Simulation summary

(110)-oriented MgZn₂Te₃ surface (#36), film thickness 12.8 Å
functional: BLYP
remark: doubtful: it includes the strain energy of another functional's geometry
surface formation energy: 0.17 J/m^2

Ba4Ru4AsP3 (I4mm)
functional: HSE06
enthalpy of formation: -0.97 eV per atom

Ti₃Co₂Ga₃ (#189)
functional: PET-OMat-S (machine-learned potential)
remark: without LO-TO splitting
highest phonon wavenumber at q = 0 (without LO–TO splitting): 253 1/cm

PdPt3Ni6 (Pm)
functional: r2SCAN
volumetric mass density: 13.63 g/cm^3
average nearest-neighbor distance: 2.506 Å
unit cell dimension a: 6.343 Å
lattice parameter b: 2.674 Å
cell parameter along the c axis: 7.727 Å
interaxial angle β in the conventional cell: 104.0 degrees